Simulation summary

We ran LAK on r2SCAN geometries on an O atom (bonded to 2 In and 1 Zn; 3.75 Å from the defect) at interstitial H (charge -1; as H on metal; nearest metals Zn at 1.8 Å, Zn at 2.0 Å, Ga at 2.0 Å, Ga at 2.8 Å and Zn at 3.1 Å) in a-InGaZnO4 obtained at a quenching rate of 3 K ps⁻¹ (remark: such values missed their lab check; a learned potential made the glass; usually not the lowest form at this charge) and found that its quadrupole coupling C_Q of ¹⁷O is 4.86 MHz.